titanium phosphide Ti4P5 (#87) by LDA → near-Fermi-level density of states (DOS, window half-width ≈ 0.2 eV) 0.425 states/eV per atom
neptunium manganese germanide NpMn2Ge2 (#139) by r²SCAN (remark: not the ground state) → near-Fermi-level density of states (DOS, window half-width ≈ 0.2 eV) 0.506 states/eV per atom, degree of spin polarisation around EF -36.38 %, highest spin moment of any atom 3.751 μ_B